Simulation summary

At the r2SCAN+rVV10 level, ScAgCs2Br6 (space group Fm-3m) shows a number of electrons in occupied 5p states per Cs atom of 6.0, a centre of gravity of the occupied Cs 5p states with respect to the top of the valence band of -6.92 eV, a number of electrons in occupied 4d states per Ag atom of 9.9, a centre of gravity of the occupied Ag 4d states with respect to the top of the valence band of -1.98 eV, a number of electrons in occupied 3d states per Sc atom of 1.6 and a number of electrons in occupied 4p states per Br atom of 5.6.

At the r2SCAN level, BeOs4Ti5 (space group P4/mmm) shows a number of electrons in occupied 3d states per Ti atom of 2.8, an occupied Ti 3d band centre relative to EF of -2.67 eV, a number of electrons in occupied 5d states per Os atom of 7.0 and an occupied Os 5d band centre relative to EF of -3.19 eV.